the (0001) hexagonal TaPd6Al surface in #194 was studied in r2SCAN, where its surface energy σ equals 1.8 J m⁻².
Within r2SCAN, the (001) monoclinic Zr7Ni2As8 surface in #6 (treated as non-magnetic) is found to have a surface energy σ of 1.1 J m⁻².
Within r2SCAN+rVV10, the (11-22) surface of Ge3Si in P3m1 is found to have a surface energy σ of 1.4 J m⁻².
the (0001) trigonal Mg9W12(OH)2S24Cl16 surface in #143 was studied in r2SCAN, where its surface energy σ equals 0.0 J m⁻².
Within r2SCAN, the (201) surface of Ba16GdSc14AlO40 in Pm is found to have a surface energy σ of 0.8 J m⁻².
The (01-15) surface of Zr4Mn3Fe3Co2 in R-3m was studied in r2SCAN, where its surface energy σ equals 2.4 J m⁻².
Within r2SCAN, the (111) cubic Ni20Sn2GeB6 surface in #225 (treated as non-magnetic) is found to have a surface energy σ of 1.9 J m⁻².
the (0001) rhombohedral TlBaBi2Nb3O12 surface in #155 was studied in r2SCAN, where its surface energy σ equals 0.1 J m⁻².
Within r2SCAN, the (21-30) surface of Ni2AlSi in P63/mmc (no spin) is found to have a surface energy σ of 2.1 J m⁻².
the (10-11) hexagonal CaY3CuAu3Si4 surface in #187 was studied in r2SCAN, where its surface energy σ equals 1.3 J m⁻².
Within r2SCAN, the (010) orthorhombic TaPt2 surface in #63 is found to have a surface energy σ of 1.9 J m⁻².
the (80-1) monoclinic Ta17C9N10 surface in #12 was studied in r2SCAN, where its surface energy σ equals 1.5 J m⁻².
Within r2SCAN, the (0001) surface of KBiTeO6 in P312 (remark: may be polar) is found to have a surface energy σ of 0.8 J m⁻².
the (1-10) triclinic Mg2SnSiP4 surface in #1 was studied in r2SCAN+rVV10, where its surface energy σ equals 1.0 J m⁻².
the (001) tetragonal Nb4MoGe5Sb5 surface in #129 was studied in r2SCAN, where its surface energy σ equals 0.8 J m⁻².
the (110) sulvanite-type copper tantalum selenide surface was studied in r2SCAN, where its surface energy σ equals 0.6 J m⁻².